First-principles data

According to PET-OMAD-S (machine-learned potential), the neutral point defect Se_Te (site 2 of 2) in ordered HfS₀.₅Se₀.₅Te (No. 8) (36-site supercell, all Δμ = 0 relative to the elemental phases) (remark: doubtful: it includes the strain energy of another functional's geometry) has a defect formation energy of -0.76 eV.
According to rev-vdW-DF2, Al substituting for W in TaWS4 (P-6m2) (1 in 4) has a density of states within about 0.4 eV of the Fermi level of 0.518 states/eV per atom.
At the PBEsol level, alpha-Li$_2$O(110) (d$_{slab}$ = 8.2 Å) (remark: doubtful: it includes the strain energy of another functional's geometry) shows a surface energy of 1.01 J/m².
According to r2SCAN, the neutral point defect $\mathrm{V_{S}}$ (site 2 of 3) in a sheet of W$_4$SeS$_7$ (36-atom supercell, referenced to the pure elements) has a defect formation energy of 3.15 eV.
According to MACE-MPA-0 (machine-learned potential), YAlScGaN$_4$ (Cm, No. 8) has a highest zone-centre vibration of the computed cell of 664.4 cm⁻¹ and an energy of mixing from Y2ScGaN4 and Al2ScGaN4 in the Cm structure of 40.83 meV/atom.
According to PET-MAD-S 1.6 (machine-learned potential), RuCuAl$_4$(100) (I422, No. 97) (d$_{slab}$ = 5.9 Å) has a surface energy of 1.93 J/m².
According to LDA+SOC, a (100) film of NaHS (about 11 Å thick (on the ordered crystal's own axes)) has an ionization potential of 5.18 eV.
According to PBE, a (001) film of ScSb (about 12 Å thick, with Lu for the outermost Sc) has a mean distance to the nearest neighbour of 2.951 Å, a height between the outermost atoms of 9.360 Å and a distance from a replaced site to the nearest atom of the rest of the film of 2.947 Å.